Simulation summary

1. orthorhombic MoW in Cmmm: r2SCAN meta-GGA calculated band-gap energy 0.00 eV
2. BiGeS₄Sb, freestanding sheet: MS2 calculated band-gap energy 1.12 eV
3. cubic magnesium phosphide (Mg₃P₂) in Ia3̄: r2SCAN meta-GGA calculated band-gap energy 1.97 eV; vs measured: band gap = 1.6 eV (approximate value)
4. orthorhombic hafnium germanate (HfGeO₄) in Cmmm, ε_[010] = -0.75%, uniaxial: HSE06@PBE calculated band-gap energy 3.22 eV